Calculated properties

compound; method; remark; density [g/cm³]; Young's modulus [GPa]; mean coordination of the cations; mean bond length [Å]; formation energy [eV/atom]
a-Al₀.₇Zr₀.₂₄Si₀.₀₆O₁.₆₅; r2SCAN+rVV10; a learned potential made the glass; 3.776; 140; 4.99; 1.900; -3.30
amorphous hafnium aluminum zirconium silicon oxynitride (Al/(Hf+Al+Zr+Si) = 0.2, Zr/(Hf+Al+Zr+Si) = 0.14, Si/(Hf+Al+Zr+Si) = 0.06, N/(N+O) = 0.49); r2SCAN+rVV10; a learned potential made the glass; 7.943; 174; 5.47; 2.079; -2.55